Computed values

alpha-iron, Ni substitutional, 1 out of 32 | DFT-PBEsol | cell parameter a: 2.789 Å | mean dopant–neighbour distance over the 8 closest atoms: 2.427 Å | volume change per atom: 0.352 %
ordered Cd0.4Hg0.2Zn0.4Se (space group Cm, no. 8) | DFT-PBEsol | harmonic mean of the directional hole effective masses: 0.118 m0
C40 NbSi2 (space group P6222), (0001) surface, 10.9 Å film | DFT-PBE | vacuum work function: 3.86 eV [lab value: NbSi2 (P6222): work function 4.18 eV (298 K)]
intermetallic MnNiAl2 (space group P4/mmm, no. 123), neutral Mn-on-Ni antisite defect, pure-element reservoirs, 32-atom supercell | MACE-MPA-0 (machine-learned potential) | energy of formation: 0.90 eV